HSE gives Li2Mg2GaAlN4 in P21 a calculated least direct gap of 4.05 eV and a calculated band gap with spin-orbit coupling of 4.05 eV.
HSE gives trigonal magnesium cadmium phosphide MgCd2P2 in P-3m1 a calculated least direct gap of 1.24 eV.
HSE predicts that monoclinic mercury pyroantimonate in C2/c has a calculated least direct gap of 1.67 eV.
HSE06+D3 gives AgMg2GaSe4 in Pmn21 a calculated least direct gap of 2.70 eV, a density of 4.56 g/cm³ and an energy above competing phases of 50 meV/atom.
HSE predicts that Bi4Se3S3 in Pmc21 has a calculated least direct gap of 1.68 eV.
HSE predicts that rhombohedral trifluorosulfonium tetrafluoroborate in R3m has a calculated least direct gap of 7.89 eV.
HSE06+D3 gives rhombohedral Bi2PbPo4 in R-3m a calculated least direct gap of 0.17 eV, a density of 10.05 g/cm³ and an energy above competing phases of 1 meV/atom.
HSE predicts that rhombohedral Si4TeO11 in R-3c has a calculated least direct gap of 5.30 eV and a calculated band gap with spin-orbit coupling of 5.26 eV.
HSE predicts that MgHg2CdTe4 in I-42m has a calculated least direct gap of 1.11 eV.
HSE06+D3 gives trigonal tungsten selenide W2Se7 in P3 a calculated least direct gap of 1.77 eV, a calculated band gap with spin-orbit coupling of 1.59 eV, a density of 7.86 g/cm³ and an energy above competing phases of 82 meV/atom.
HSE gives orthorhombic ordered In0.8Ga0.2P in Cmc2_1 a calculated least direct gap of 1.65 eV, a calculated band gap with spin-orbit coupling of 1.61 eV, a density of 4.63 g/cm³ and an energy above competing phases of 14 meV/atom. When In0.8Ga0.2P (alloy, F-43m) is measured, the band gap is 1.54 eV (single crystal, 300 K, direct, absorption).
HSE gives tetragonal barium lead titanium oxide Ba2PbTiO6 in P4mm a calculated least direct gap of 2.91 eV.
r2SCANh gives InAlTe3 in Cc a calculated least direct gap of 2.03 eV, a calculated band gap with spin-orbit coupling of 1.75 eV, a density of 5.02 g/cm³ and an energy above competing phases of 6 meV/atom.
r2SCAN+rVV10 gives orthorhombic ZnBaSiS4 in Ama2 a calculated least direct gap of 3.24 eV.
HSE predicts that cubic neodymium cadmium telluride Nd2CdTe4 in Fd-3m (remark: 4f levels left out) has a calculated least direct gap of 0.49 eV.
r2SCANh predicts that PtSbAs in P213 has a calculated least direct gap of 0.96 eV, a density of 10.73 g/cm³ and an energy above competing phases of 20 meV/atom.
HSE gives orthorhombic lithium beryllium tantalum oxide LiBeTaO4 in Pnma a calculated least direct gap of 4.77 eV, a calculated band gap with spin-orbit coupling of 4.74 eV, a density of 6.43 g/cm³ and an energy above competing phases of 53 meV/atom.
HSE predicts that monoclinic dysprosium titanium niobium oxide DyTiNbO6 in P2_1/c (remark: 4f levels left out) has a calculated least direct gap of 4.97 eV.
r²SCAN predicts that tetragonal cesium erbium oxide CsErO2 in I-42d (remark: 4f levels left out) has a calculated least direct gap of 3.76 eV.
HSE predicts that α-gadolinium molybdate has a calculated least direct gap of 4.70 eV and a calculated band gap with spin-orbit coupling of 4.69 eV.
HSE predicts that orthorhombic Na6BP3O8 in Imm2 has a calculated least direct gap of 1.30 eV.
r²SCAN gives orthorhombic Ga2Cd3As2Se2S in Imm2 a calculated least direct gap of 0.85 eV.
HSE predicts that hexagonal barium lead fluoride BaPb2F6 in P-62m has a calculated least direct gap of 4.76 eV and a calculated band gap with spin-orbit coupling of 4.12 eV.
HSE gives orthorhombic lanthanum lutetium oxide in Pnma a calculated least direct gap of 6.36 eV, a density of 8.19 g/cm³ and an energy above competing phases of 9 meV/atom. Measurements on LaLuO3 (Pnma) find an optical gap of 5.6 eV (perovskite).